Formula, Space group, System, Method, Lowest optical phonon at the zone centre (negative if imaginary) [cm⁻¹]
Cd5S2Se3, R3m, -1% isotropic strain within the (0001) plane, r²SCAN, 24.25